First-principles data

Formula, Case, Theory, Remark, Result
"solid Zr(C5H4SiMe3)(C7H7) (C5H4SiMe3 has SMILES C[Si](C)(C)c1cc[cH-]c1, C7H7 has SMILES C1=CC=C[CH-]C=C1)", 4 formula units per primitive cell of the P21/c molecular crystal, r2SCAN+rVV10//rev-vdW-DF2, the same calculation in rev-vdW-DF2 missed its lab check on differences between like compounds, static-lattice sublimation energy 122.4 kJ/mol; enthalpy of sublimation at 298 K 116.9 kJ/mol
the reaction Rh(PF3)2* → Rh(PF3)* + PF3* on Al/Rh-terminated RhAl(110), -, rev-vdW-DF2, this method missed its lab check; an earlier saddle may be higher, activation energy (E_a) relative to the adsorbed reactant state 0.62 eV